Computed values

| crystal | space group | functional | result |
|---|---|---|---|
| Mo3NaO10Rb | Pnma | r2SCAN shifted to the HSE06 gap | RI (long-wavelength limit) 2.02; optical dielectric constant 4.07; 589 nm refractive index 2.08; long-wavelength birefringence 0.043; refractive-index anisotropy at 589 nm 0.034; Abbe value 23 |
| Ba8Sb6Sr | R-3 | r2SCAN+rVV10 shifted to the HSE06 gap | RI (long-wavelength limit) 2.95; optical dielectric constant 8.72; 589 nm refractive index 3.26; long-wavelength birefringence 0.116; refractive-index anisotropy at 589 nm 0.029; photon energy hν at the 1 per micron onset of direct absorption 1.23 eV |
| AgCs4F8Rb3 | C2/m | r2SCAN shifted to the HSE06 gap | RI (long-wavelength limit) 1.52; optical dielectric constant 2.30; 589 nm refractive index 1.53; long-wavelength birefringence 0.003; refractive-index anisotropy at 589 nm 0.003; Abbe value 73 |
| LaO4SrTi | Aem2 | r2SCAN+U shifted to the HSE06 gap | RI (long-wavelength limit) 2.26; optical dielectric constant 5.10; 589 nm refractive index 2.19; long-wavelength birefringence 0.238; refractive-index anisotropy at 589 nm 0.926; photon energy hν at the 1 per micron onset of direct absorption 1.86 eV |
| Mg(ClO4)2·2H2O | C2/m | r2SCAN+rVV10 shifted to the HSE06 gap | RI (long-wavelength limit) 1.56; optical dielectric constant 2.43; 589 nm refractive index 1.57; long-wavelength birefringence 0.019; refractive-index anisotropy at 589 nm 0.019; Abbe value 80 |
| P2S6Zr | Fdd2 | r2SCAN+rVV10 shifted to the HSE06 gap | RI (long-wavelength limit) 2.33; optical dielectric constant 5.41; 589 nm refractive index 2.49; long-wavelength birefringence 0.214; refractive-index anisotropy at 589 nm 0.283; Abbe value 8.9 |
| Ca10InNb5O24 | P1 | r2SCAN shifted to the HSE06 gap | RI (long-wavelength limit) 2.03; optical dielectric constant 4.12; 589 nm refractive index 2.08; long-wavelength birefringence 0.026; refractive-index anisotropy at 589 nm 0.028; Abbe value 30 |
| Cu4Mg2V6O21 | P1 | r2SCAN shifted to the HSE06 gap | RI (long-wavelength limit) 2.00; optical dielectric constant 4.01; 589 nm refractive index 2.07; long-wavelength birefringence 0.180; refractive-index anisotropy at 589 nm 0.204; Abbe value 21 |